First-principles data

Calculations on Pd1 Pt1 W1 (100) in Imm2, #44 (film thickness 4.1 Å) with rev-vdW-DF2 yield an electronic density of states near the Fermi level (within about 0.2 eV) of 0.971 states/eV per atom. With WC, we obtain for the (10-10) surface of NiAs-type SnCu in P63/mmc (7.1 Å film) an electronic density of states near the Fermi level (within about 0.2 eV) of 0.488 states/eV per atom. Calculations on Ge1 Mg1 Mn1 (001) in P4/nmm, #129 (film thickness 12.9 Å) with PBE yield an electronic density of states near the Fermi level (within about 0.2 eV) of 0.562 states/eV per atom and a maximum local spin moment of 2.100 μB. With PBEsol, we obtain for Co1 Fe1 (10-10) in R-3m, #166 (film thickness 3.6 Å) (remark: doubtful) an electronic density of states near the Fermi level (within about 0.2 eV) of 1.206 states/eV per atom and an electron spin polarization in an energy window around E_F of -65.75 %. With PBE+rVV10L, we obtain for Co1 Cu1 (11-20) in R-3m, #166 (film thickness 5.0 Å) an electronic density of states near the Fermi level (within about 0.2 eV) of 1.071 states/eV per atom, an electron spin polarization in an energy window around E_F of -62.14 % and a maximum local spin moment of 1.868 μB. With PBEsol, we obtain for Ag1 Co1 Si4 in R-3m, #166 an electronic density of states near the Fermi level (within about 0.2 eV) of 0.459 states/eV per atom. Calculations on Ge1 Sb1 Ti1 in P4/nmm, #129 with PBE yield an electronic density of states near the Fermi level (within about 0.2 eV) of 0.442 states/eV per atom. With RPBE, we obtain for FeB-type TiSi (001) in Pnma, #62 (film thickness 9.9 Å) an electronic density of states near the Fermi level (within about 0.2 eV) of 0.836 states/eV per atom.